hcp ruthenium metal, substitutional Co impurity
functional: GGA-PBEsol
remark: this method missed its lab check
P_min, lowest principal value of the elastic dipole tensor P_ij (P > 0 for expansion): -6.6 eV
second-largest principal component of the elastic dipole tensor (positive if the defect expands the lattice): -6.1 eV
elastic dipole tensor, max. principal value (> 0 for expansion): -6.1 eV

α-cristobalite SiO2(101) surface with 4.9 single silanols/nm², etch step (*O)3Si(OCH3) + HCl(g) → (*O)3SiCl + CH3OH(g) (HCl replacing OCH3), 1.63 nm² cell
functional: transition-state theory on HSE06-D3(BJ)//r2SCAN+rVV10 with a CCSD(T) cluster correction
remark: r2SCAN+rVV10 missed its lab check on barriers
decadic logarithm of the barrier-crossing frequency per vacant site in s⁻¹ from the gas at 1 Torr and 25 °C: -16.0
decadic logarithm of the barrier-crossing frequency per vacant site in s⁻¹ from the gas at 1 Torr and 250 °C: -8.4
decadic logarithm of the barrier-crossing frequency per vacant site in s⁻¹ from the gas at 1 Torr and 600 °C: -4.3
base-10 logarithm of the first-order rate constant in s⁻¹ for reaction of the adsorbed reactant at 25 °C: -11.6
base-10 logarithm of the first-order rate constant in s⁻¹ for reaction of the adsorbed reactant at 250 °C: -1.4
base-10 logarithm of the first-order rate constant in s⁻¹ for reaction of the adsorbed reactant at 600 °C: 3.9

Te(tBu)2 adsorbed on hydroxylated α-Al2O3(0001), with 15.3 bridging OH per nm², coverage 0.73 per nm², intact
functional: r2SCAN+rVV10
remark: not checked against measurements
binding energy to the surface (negative if bound): -0.84 eV

gaseous bis(dimethylamino)silane (SiH2(NMe2)2), C atom (bonded to 3 H and N; one of 4 alike), isolated molecule
functional: PBEsol ΔSCF on r2SCAN+rVV10 geometries
E_B(C 1s) (E_vac = 0, calibrated to one experimental line): 291.24 eV
E_B(C 1s) − E_B(C 1s of C bonded to 4 H in gas-phase CH4): 0.40 eV

diamond-cubic germanium [Fd-3m], substitutional Te impurity, charge +2
functional: r²SCAN
Te off-centering distance d_off: 0.00 angstrom

fluorine-passivated wurtzite ZnO(10-10) with 11.9 fluorine atoms per nm², reaction Zn* + 2 F* + Si(CH3)3(OCH3)(g) → Zn vacancy + ZnF(OCH3)(g) + SiF(CH3)3(g) at a top Zn atom (originally bonded to 4 F and 1 O), 1.34 nm² cell
functional: ωB97M-V//r2SCAN+rVV10
remark: r2SCAN+rVV10 missed its lab check on which materials etch; the surface is metastable, as it has a lower form
overall reaction energy, normalised to the number of atoms removed: 2.55 eV

gaseous GaMe2(nPr), name: dimethyl(propyl)gallium
functional: PBE0-D3(BJ)//ωB97X-D3(BJ)
vertical IP: 8.81 eV

gaseous CHF2CF2CHF2, name: 1,1,2,2,3,3-hexafluoropropane
functional: PBE0-D3(BJ)//ωB97X-D3(BJ)
remark: not checked against measurements; the ion is at best metastable
adiabatic electron affinity for forming the anion as weakly bound fragments: -0.03 eV
VDE of the anion (dissociated into weakly bound fragments): 4.66 eV